With DFT-r2SCAN, we obtain for the (110) surface of CaMg4La5 in P4/mmm (5.6 Å film) a density of states within about 0.2 eV of the Fermi level of 1.108 states/eV per atom.

With HISS, we obtain for the (100) face of Nb8Co in I4/mmm, No. 139 (d_slab = 14.4 Å) (remark: doubtful: it includes the strain energy of another functional's geometry) a surface energy of 1.9 J/m2.

Calculations on the point defect N_S in MgCu2SiS2Se2 in C2, No. 5 (site fraction 1/8) with DFT (LDA) (remark: doubtful) yield a net spin moment of the cell of 0.000 μB and a largest spin moment on one atom of 0.000 μB.

With DFT-PBEsol, we obtain for the (110) surface of RhNi4 in I4/m (11.9 Å film) a computed band gap of 0.0 eV.

Calculations on BaPtBiO6 in P312, No. 149 with DFT (LDA) yield a density of states within about 0.4 eV of the Fermi level of 0.614 states/eV per atom.

With DFT-r2SCAN, we obtain for the point defect Sn_In (next to 2 As and 2 Te) in AgIn3As2Te2 in P-4m2, No. 115 (site fraction 1/12) (remark: doubtful) a net spin moment of the cell of 0.250 μB and a largest spin moment on one atom of 0.034 μB.

With DFT-r2SCAN, we obtain for the (010) surface of ZrTi3N2 in Amm2 (6.9 Å film) a surface energy of 2.3 J/m2.

Calculations on the point defect Ba_Rb in Rb2VF4 in I4/mmm, No. 139 (site fraction 1/8) with vdW-DF2 yield a computed widest gap near the Fermi level of 1.027 eV and a computed gap between filled and empty levels of 0.000 eV.

Calculations on the (100) face of Sr2CuGe2O7 in P-42_1m, No. 113 (d_slab = 12.4 Å) with DFT-r2SCAN yield an electron affinity of 3.7 eV.

With AM05, we obtain for RbVN2 in Fd-3m, No. 227 a bulk modulus of 109 GPa.

Calculations on the neutral point defect Vac_Te (site 2 of 8) in W2MoVTe8 in P3m1, No. 156 (calculated in a cell of 36 atoms) with r²SCAN0 yield a computed widest gap near the Fermi level of 1.106 eV, a computed gap between filled and empty levels of 1.106 eV, a net spin moment of the cell of 5 μB and a largest spin moment on one atom of 2.285 μB.

With DFT (LDA), we obtain for the point defect Sb_Mg in Li2MgCl4 in Cmmm, No. 65 (site fraction 1/4) a computed widest gap near the Fermi level of 2.337 eV and a computed gap between filled and empty levels of 0.419 eV.